| Compound | Space group | Method | Valence-band spin splitting Δv [meV] | Linear spin-splitting coefficient for holes [eV Å] | Conduction-electron spin splitting [meV] | CB spin-splitting coefficient α [eV Å] |
|---|---|---|---|---|---|---|
| Sr(OH)Br | C2/m | r2SCAN + spin-orbit coupling | 0.00 | 0.00 | 0.00 | 0.00 |